At the SevenNet-l3i5 (machine-learned potential) level, AlN3ScY [P3m1] shows a G_VRH of 92.46 GPa, an isotropic Young's modulus in the Voigt–Reuss–Hill (VRH) scheme of 236.8 GPa, an elastic stiffness c11 of 301.6 GPa, an elastic stiffness c12 of 131.6 GPa, an elastic stiffness c13 of 94.87 GPa and an elastic stiffness c33 of 376.7 GPa.

At the MACE-MPA-0 (machine-learned potential) level, N3ScY2 [P-3m1] (using the GdY2N3 cell parameters) shows a bulk elastic modulus of 108 GPa.

According to DFT-PBE, cubic CoLaO3 (pressurized to 1.5 GPa) has a net spin moment of 0.27 μ_B/atom. Experiment gives CoLaO3 (perovskite, pseudocubic) a saturation moment per atom of 0.7 μB (10 K, per Co, at 25 kOe in plane; epitaxial film, tensile-strained on SrTiO3/Si(100), SQUID magnetometry).

At the SevenNet-0 (machine-learned potential) level, BrCu [P63/mmc] shows a formation energy of -0.32 eV per atom. When BrCu (A) is measured, the formation enthalpy is -25 kcal/mol, or -0.542 eV/atom (298 K).